Simulation summary

crystal  symmetry  case  theory  remark  result
vacancy-containing SrTiO$_{3}$ perovskite (1 Sr-site and 1 O-site vacancy in 8 formula units)  -  most stable of the configurations tested, unstressed, monoclinic Cm  r²SCAN+rVV10  not checked against measurements  average bond length d$_{av}$ of Sr 2.710 Å; shortest nearest-neighbour bond length at Sr sites 2.565 Å; effective co-ordination number of strontium 10.9; maximum atomic displacement of Sr relative to its ideal position 0.18 Å; average bond length d$_{av}$ of Ti 1.931 Å; shortest nearest-neighbour bond length at Ti sites 1.802 Å
Si(OEt)4 adsorbed on Si(100)-(2×1), with one Cl on each dimer atom  -  not dissociated, surface concentration 0.85E14 cm-2  r²SCAN+rVV10  not checked against measurements  adsorption energy (negative if bound) -0.58 eV
gas-phase ion-pair formation e⁻ + IrMeCl → IrMe⁺ + Cl⁻ + e⁻  -  -  PBE0-D3(BJ)//ωB97X-D3(BJ)  not checked against measurements; a ground state's spin is unsure  thermochemical threshold at 0 K 8.10 eV
orthorhombic Ni$_{2}$Si  Pnma, no. 62  freestanding (001) thin film (t = 0.7 nm), 12 atomic layers, Ni termination top and bottom, bulk-truncated d$_{12}$(Ni–Si) = 0.64 Å  PBEsol on rescaled r²SCAN geometries  -  density of states at the Fermi level 0.480 states/(eV atom)
gaseous OsOF4  -  name: tetrafluorooxoosmium  ωB97X-D3(BJ)  -  distance between Os and O 1.621 Å; center–ligand internuclear distance R(Os–F) 1.857 Å; smallest F–Os–F bond angle 83 deg; maximum F–Os–F valence angle 139 deg; ∠F–Os–O 111 deg
the gas-phase reaction As(SiH3)3 → As(SiH3)2 + SiH3  -  -  a collision-limit estimate on r²SCAN-D4//PBE0-D3(BJ)  not checked against measurements  log10(k∞,max/s⁻¹) at 200 °C -10.5; log10(k∞,max/s⁻¹) at 300 °C -5.4; log10(k∞,max/s⁻¹) at 400 °C -1.9
amorphous ternary oxide containing indium and zinc in a mole ratio of 1 to 2  -  O vacancy holding one H (charge 0; as H on metal; the missing O was bonded to 1 In and 2 Zn; nearest metals Zn at 1.8 Å, Zn at 2.0 Å, In at 2.1 Å, In at 3.2 Å and Zn at 3.3 Å)  r2SCAN  not checked against measurements; a learned potential made the glass; it may ionize in a larger cell; this form is never the stable one in HSE06  standard deviation of the full EPR spectrum due to In, Ga and H hyperfine splittings 276.1 mT; second-moment width √M$_{2}$ of the full In, Ga and H ESR hyperfine envelope omitting the nucleus with the largest share of M$_{2}$ 142.3 mT; PR_spin (fraction of cell, ≈160 atoms) 0.086
H/Ge(110) at a coverage of one H on every top-layer Ge atom  -  etch step (*Ge)(*GeH)2GeH + HF(g) + HF(g) → (*Ge)(*GeH)2GeF + HF(g) + H2(g) (HF replacing H, with a second HF as the proton's relay), periodic slab with a lateral area of 1.36 nm²  transition-state theory on HSE06-D3(BJ)//r²SCAN+rVV10 with a CCSD(T) cluster correction  r2SCAN+rVV10 missed its lab check on barriers  log10 of the forward rate constant (s⁻¹) at 25 °C, starting from the adsorbed reactant -16.2; log10 of the forward rate constant (s⁻¹) at 250 °C, starting from the adsorbed reactant -4.3; log10 of the forward rate constant (s⁻¹) at 600 °C, starting from the adsorbed reactant 2.0